Computed values

hexagonal Gd2SSe2 in P-6m2, hexagonal by MACE-MPA-0 (machine-learned potential) → minimum optical phonon frequency ω_min at the Γ point (imaginary modes negative) -47.16 cm-1
alpha-cristobalite silica in P41212, tetragonal, [110]–[001] shear strain: +1.12% by BKS (force field) → strain-induced change in total energy 0.368 meV per atom, τ 0.802 GPa
CaCdGeP2 in P63mc, -1% uniaxial strain along [11-20] by DFT (PBEsol) → average volume per atom 22.6 A^3/atom
monoclinic SnSi2Ge3 in Cc, monoclinic by LAK → orientationally averaged effective hole mass (harmonic average) 0.133 m_e, ΔE relative to the Imm2 configuration -2.459 meV per atom